Calculated properties

* Ta(cyclo[CCHCHCHCH]) adsorbed on Al-terminated Al3Ta(110): rev-vdW-DF2 shortest bond between an Ta atom of the adsorbate and an Ta atom of the surface 2.65 Å, minimum adsorbate–surface Ta–Al distance 2.70 Å, minimum adsorbate–surface C–Al distance 2.01 Å, maximum Ta-C bond length within the adsorbate 2.48 Å, longest carbon-carbon bond length in the adsorbate 1.45 Å